DFT results

transition-state theory on HSE06-D3(BJ)//r2SCAN+rVV10 predicts that the reaction O-[C3H9Si]* + MoO2Cl2 → O-MoOCl2(O[C3H9Si])* at a full inhibitor layer of (diethylamino)trimethylsilane (bound by SiMe3(NEt2) + H* → SiC3H9* + C4H11N; 2.8 per nm²) on amorphous SiO$_{2}$ surface with an OH density of 4.1 nm⁻² (1.45 nm² cell, gas at 10 Pa) (remark: not checked against measurements; one patch of a glass that a learned potential made; the slab has a lower form; with estimated vibrations) has a log10 of the first-order rate constant for reaction of the adsorbed species, in s⁻¹, at 400 °C of 0.0.
rev-vdW-DF2 gives Ru(cymene)(chd) adsorbed on Ru(0001) (chd: 1,3-cyclohexadiene, cymene: p-cymene) (remark: this method missed its lab check on binding energies) a Gibbs free energy change on adsorption (harmonic) at 200 °C and 10 Pa of -0.48 eV, a Gibbs free energy change on adsorption (harmonic) at 300 °C and 10 Pa of -0.18 eV and a Gibbs free energy change on adsorption (harmonic) at 400 °C and 10 Pa of 0.11 eV.
scalar-relativistic ωB97M-V predicts that an isolated neutral B–Zr atom pair (lowest electronic state found, relative to the separate atoms) (remark: not checked against measurements) has a pair interaction energy at an interatomic distance of 0.9 Å of 59.18 eV, a pair interaction energy at an interatomic distance of 1 Å of 35.29 eV, a pair interaction energy at an interatomic distance of 1.1 Å of 20.84 eV, a pair interaction energy at an interatomic distance of 1.2 Å of 11.77 eV, a pair interaction energy at an interatomic distance of 1.3 Å of 6.194 eV and a pair interaction energy at an interatomic distance of 1.4 Å of 2.708 eV.
HSE06 on r2SCAN geometries gives an added Cs atom in a-SiN:H (H content 20 at.%) (Fermi level at mid-gap) (remark: not checked against measurements; the glass is a bond-switching model; the guest binds to a flaw of the glass in some cells) a preferred charge state of 1 e.
r2SCAN meta-GGA gives an In atom (bonded to 5 O; 3.62 Å from the defect) at interstitial H (charge +1; as a hydroxyl; nearest metals In at 2.5 Å, Zn at 2.5 Å, Zn at 2.5 Å, Ga at 2.7 Å and Ga at 3.0 Å) in amorphous 3:1:2 indium-gallium-zinc oxide (remark: not checked against measurements; a learned potential made the glass; without the cell's charged background, about 0.2 eV higher per unit of positive charge; with the core hole its sign may differ) an initial-state In 1s core-level binding energy shift relative to the In average in the defect-free film of 0.16 eV and an initial-state ΔBE(In 1s) vs. the same atom without the defect of -0.09 eV.
r2SCAN meta-GGA gives an O atom (bonded to 3 Ga; 3.46 Å from the defect) at an O vacancy (charge +2; the missing O was bonded to 2 Ga; nearest metals Ga at 2.4 Å, Ga at 2.7 Å, Ga at 3.0 Å, Ga at 3.3 Å and Ga at 3.5 Å) in Ga$_{2}$O$_{3}$ (amorphous) (remark: such values missed their lab check; a learned potential made the glass) a ¹⁷O quadrupole coupling constant (C_Q) of 4.52 MHz and a quadrupolar asymmetry parameter η$_{Q}$ of 0.52.
CCSD(T)//ωB97X-D3(BJ) gives gaseous Ta(NtBu)H2 (name: (tert-butylimido)dihydridotantalum) (remark: not checked against measurements) an ionization energy without geometry relaxation of 7.25 eV, an adiabatic ionization energy (AIE) of 6.91 eV and an EA_vert of 0.69 eV.
r2SCAN meta-GGA gives oxygen interstitial (O_i) in amorphous InGaZnO$_{4}$ (charge -2, as an oxide ion, with O bonded to Zn at 1.93 Å, Ga at 1.95 Å, In at 2.10 Å, Zn at 2.10 Å) (remark: a learned potential made the glass) a largest harmonic vibrational wavenumber with only the defect atoms free to move of 576 1/cm and an AIM charge q(O) of that atom of -1.30 e.